Simulation summary

r²SCAN+U and HSE06 gives Sr2MnO3F in No. 129 a ν of the strongest IR band of 589 1/cm, a maximum IR mode intensity of 1938 km/mol, a ΣI_IR of 5061 km/mol and a highest infrared-active longitudinal optical mode frequency of 736 1/cm.